Simulation summary

Compound, Case, Method, Remark, "ZPE shift of the forward reaction barrier, from the adsorbed state [eV]"
hydroxylated α-cristobalite SiO2(101) with 4.9 single silanols per nm², "reaction O-Ru(C5H5)* + O3 → O-Ru(C5H5O3)* (oxidant's insertion; following O-H* + RuCp2 → O-Ru(C5H5)* + CpH; the grafted Ru is bonded to one O and one OH of the surface), 1.63 nm² supercell", r2SCAN+rVV10, its electronic state is in doubt; the surface has already gained unpaired spins, -0.02